Calculated properties

Mn at the Os position (Mn_Os) in cubic OsAl (space group Pm3̄m) (rich limits set by the pure elements or spontaneous vacancies, ignoring other compounds) was studied in PBEsol on r2SCAN geometries (remark: not checked against measurements), where its defect formation energy of dissolved Mn, Os-rich chemical potentials, bulk Mn reference equals 0.16 eV and its defect formation energy of dissolved Mn, Al-rich chemical potentials, bulk Mn reference equals -0.55 eV.
Interstitial S (Sᵢ) in cubic zirconium nitride (space group Fm3̄m) (most stable site, S takes a site of N and pushes that atom out, S next to 6 Zr, host N displaced off the lattice sites, S taken from H2S with release of H2) was studied in RPBE on rescaled r2SCAN geometries (remark: not checked against measurements; the lowest interstitial has a host atom off its site, which may take a high barrier to reach; in the undisturbed crystal it would dissolve less, bind to vacancies much more strongly and perhaps move faster; the small cell strains the interstitial, raising its energy), where its energy of solution ΔE_sol (ZPE not included) equals 5.40 eV and its heat of solution with the ZPE correction calculated in r2SCAN equals 5.34 eV.
Sn at the N position (Sn_N) in hexagonal niobium nitride (space group P6̄m2) was studied in r2SCAN meta-GGA (remark: not checked against measurements), where its defect formation energy of dissolved Sn, chemical potentials set by bulk Sn and N₂ equals 11.43 eV.
The bound N–vacancy pair, with the vacancy on the Ti site, in hexagonal Ti₂AlC (space group P6₃/mmc) (N next to 2 Al and 2 Ti, one Al atom moved from its own site to a site of Ti, including the vacancy's formation, N taken from NH3 with release of H2, removed Ti referred to the pure element) was studied in r2SCAN meta-GGA (remark: not checked against measurements), where its energy of solution ΔE_sol (ZPE not included) equals 3.91 eV and its solution energy E_sol including zero-point energy equals 3.47 eV.
Within DD-PBE0 on r2SCAN geometries, an additional Pb atom in organosilicate glass (SiCOH) with a 25% fraction of CH₂ bridging groups (charge +2, Fermi level at mid-gap, mean over cells' lowest sites) (remark: not checked against measurements; the glass is a bond-switching model) is found to have a solution energy relative to a free lead atom of 0.33 eV.
Au at the Ta position (Au_Ta) in tetragonal Ta₄N₅ (space group I4/m) was studied in RPBE on r2SCAN geometries (remark: not checked against measurements), where its defect formation energy of dissolved Au, chemical potentials fixed by bulk Au and bulk Ta equals 5.93 eV.
Within RPBE on r2SCAN geometries, Fe at the Si position (Fe_Si) in cubic ruthenium monosilicide (space group Pm3̄m) (rich limits set by the pure elements or spontaneous vacancies, ignoring other compounds) (remark: not checked against measurements) is found to have a defect formation energy of dissolved Fe, Ru-rich chemical potentials, bulk Fe reference of 0.43 eV and a defect formation energy of dissolved Fe, Si-rich chemical potentials, bulk Fe reference of 0.90 eV.
Rh at the W position (Rh_W) in hexagonal tungsten carbide (space group P6̄m2) was studied in optB86b-vdW on r2SCAN geometries (remark: not checked against measurements), where its defect formation energy of dissolved Rh, chemical potentials fixed by bulk Rh and bulk W equals 2.18 eV.
One HF molecule in amorphous Si₄₄O₆₆ (SiOₓ, x = 1.5) (at one cell's lowest site, centred 2.63 Å from the nearest atom of the undisturbed glass, closest contact H to O 1.70 Å) was studied in r2SCAN+rVV10 (remark: not checked against measurements; the glass is a bond-switching model), where its solution energy (relative to the free gas, negative if bound) equals -0.59 eV and its zero-point energy correction to the solution energy equals 0.07 eV.
Within RPBE on rescaled r2SCAN geometries, the bound O–vacancy pair, with the vacancy on the Nb site, in trigonal diniobium nitride (space group P3̄1m) (O next to 5 Nb and 2 N, including the vacancy's formation, O taken from H2O with release of H2, removed Nb referred to the pure element) (remark: not checked against measurements) is found to have an energy of solution ΔE_sol (ZPE not included) of 1.93 eV and a heat of solution with the ZPE correction calculated in r2SCAN of 1.72 eV.
Interstitial Cr (Crᵢ) in trigonal tantalum hemicarbide (space group P3̄m1) was studied in PBEsol on r2SCAN geometries (remark: not checked against measurements), where its solution energy of Cr relative to bulk Cr equals 4.86 eV.
Within DD-PBE0 on r2SCAN geometries, interstitially incorporated Co in amorphous SrTiO₃ (charge +1, Fermi level at mid-gap, mean over cells' lowest sites) (remark: not checked against measurements; a learned potential made the glass) is found to have a solution energy relative to a free cobalt atom of -3.30 eV.